{"compound": "rhombohedral ordered Si0.5Ge0.5", "space_group": "R3", "method": "DFT (PBEsol)", "elastic constant C33 [GPa]": 189.2, "elastic constant C44 [GPa]": 44.07}